Simulation summary

[r2SCAN] Fe4Al (No. 87): magnetic moment per atom = 2.03 μB per atom
[r2SCAN] WCoB (No. 62): magnetic moment per atom = 0.00 μB per atom
[r²SCAN+rVV10] NaSi2N3 (No. 36): magnetic moment per atom = 0.00 μB per atom
[r²SCAN+rVV10] RuGa2 (Fddd): magnetic moment per atom = 0.00 μB per atom
[r2SCAN] Mg2ZnAs2 (P3m1): magnetic moment per atom = 0.00 μB per atom
[r2SCAN] Na2VO3 (No. 62) (remark: the magnetic order is undecided): magnetic moment per atom = 0.17 μB per atom
[r2SCAN] MnFeAs (P-62m) (remark: the magnetic order is undecided): magnetic moment per atom = 0.00 μB per atom
[r²SCAN+U] Mg2V4O9 (No. 2): magnetic moment per atom = 0.40 μB per atom